First-principles data

monoclinic KNaTa2S6 (Cm, no. 8) | DFT-PBEsol | elastic Debye temperature 230.0 K
tetragonal Sr4CaCdPNBi2 (P4mm, no. 99) | DFT (LDA) | elastic Debye temperature 242.5 K
BaPd5Ga2 (Immm) | DFT-PBEsol | elastic Debye temperature 272.8 K
Pb8Bi4IBr3 (R-3m) | PET-MAD-S 1.6 (machine-learned potential) | elastic Debye temperature 119.3 K
WNi2Co (Ama2) | DFT-r2SCAN | elastic Debye temperature 438.9 K
tetragonal TaVP2O10 (P4mm, no. 99) | MACE-MPA-0 (machine-learned potential) | elastic Debye temperature 487.6 K
Pt5PdCo4Ni2 (Imm2) | PET-OMat-S (machine-learned potential) | elastic Debye temperature 350.6 K
CuAg3Al3 (R3) | DFT-r2SCAN | elastic Debye temperature 290.4 K
triclinic copper(II) tantalate (CuTa2O6) (P-1, no. 2) | PET-OMat-S (machine-learned potential) | elastic Debye temperature 382.8 K
In3PAs2 (Imm2) | SevenNet-0 (machine-learned potential) | elastic Debye temperature 213.4 K
AlGeO3 (P-31m) | DFT-PBEsol | elastic Debye temperature 601.3 K
monoclinic GaGe3C3N (Pm, no. 6) | DFT-r2SCAN | elastic Debye temperature 723.8 K
orthorhombic HfRhAl (Pnma, no. 62) | DFT-PBEsol | elastic Debye temperature 268.4 K
orthorhombic AgSn4 (Ccce, no. 68) | DFT-r2SCAN | elastic Debye temperature 139.8 K
monoclinic Sc4SbS4 (C2/m, no. 12) | PET-OMat-S (machine-learned potential) | elastic Debye temperature 392.4 K
orthorhombic Y3AlN (Cmcm, no. 63) | DFT-PBEsol | elastic Debye temperature 386.5 K